crystal  space group  method  N(E) within ~0.2 eV of E_F [states/eV per atom]
La2ScGe2  P4/mbm, no. 127  PBEsol  0.834